compound & space group & system & method & remark & isotropic ¹¹⁵In hyperfine coupling a [MHz] & axial ¹¹⁵In hyperfine coupling b (A∥ = a + 2b) [MHz] \\
\hline
bixbyite In2O3 & Ia-3 & vacancy of In, charge -2, spin 1/2, on the In site with 6 O at a mean 2.19 Å, about C1 symmetry, nucleus: In with 6 O at 2.13 to 2.23 Å, 4.71 Å from the atom with the most spin & DD-PBE0 on HSE06 geometries & this charge is never the stable one; the isotropic part lacks core polarization & -19.4 & 1.03 \\